Computed values

Task: estimate the ωB97X-D3(BJ) result for the transition state of the gas-phase protolysis VOCl3 + HI → VOCl2I + HCl (singlet path).
Answer: V-Cl distance (breaking bond) 2.37 Å, V-Cl Mayer bond order (breaking bond) 0.74, H-I distance (breaking bond) 1.76 Å, H-I Mayer bond order (breaking bond) 0.63, V-I distance (forming bond) 2.80 Å and V-I Mayer bond order (forming bond) 0.67